First-principles data

| Formula | System | Method | Remark | Result |
|---|---|---|---|---|
| InGaZnO4 (amorphous, low density, 5.24 g/cm³) | In atom (bonded to 4 O at 2.00 to 2.14 Å), defect-free, melt-quenched sample 7 | r²SCAN | such values missed their lab check, which had only other elements; a learned potential made the glass | quadrupole coupling C_Q of ¹¹⁵In 286 MHz; field-gradient asymmetry η 0.62 |
| non-crystalline In–Ga–Zn oxide with [In]:[Ga]:[Zn] = 2:1:2 | In atom (bonded to 5 O; to 6 O without the defect; 2.40 Å from the defect) at an O vacancy (charge 0; the missing O was bonded to 3 In and 1 Ga; nearest metals Ga at 1.8 Å, In at 2.0 Å, In at 2.4 Å, In at 2.5 Å and Ga at 3.5 Å) | r²SCAN | such values missed their lab check, which had only other elements; a learned potential made the glass | quadrupole coupling C_Q of ¹¹⁵In -196 MHz; field-gradient asymmetry η 0.33 |
| amorphous In-Ga-Zn oxide (In:Ga:Zn = 2:1:3) | In atom (bonded to 5 O; 3.65 Å from the defect) at interstitial H (charge -1; as a hydroxyl; nearest metals Zn at 2.5 Å, Zn at 2.5 Å, Zn at 2.6 Å, In at 2.7 Å and In at 2.7 Å) | HSE06 on r²SCAN geometries | such values missed their lab check, which had only other elements; a learned potential made the glass; metals trap two of the electrons, and in HSE06 such forms are almost never as stable as charge +1; includes a lasting rearrangement of the glass; the sign means little, as η is near 1 | quadrupole coupling C_Q of ¹¹⁵In -243 MHz |
| non-crystalline In–Ga–Zn oxide with [In]:[Ga]:[Zn] = 3:1:1 | In atom (neighbours O at 2.07, 2.07, 2.12, 2.16 and 2.23 Å; nearest metal In at 3.07 Å; 2.5 Å from the defect) at an O vacancy (charge +2; the missing O was bonded to 2 In, 1 Ga and 1 Zn; nearest metals Zn at 2.1 Å, In at 2.5 Å, In at 2.5 Å, Ga at 2.7 Å and In at 3.5 Å) | LAK on r²SCAN geometries | such values missed their lab check, which had only other elements; a learned potential made the glass; includes a lasting rearrangement of the glass | quadrupole coupling C_Q of ¹¹⁵In 242 MHz; field-gradient asymmetry η 0.20 |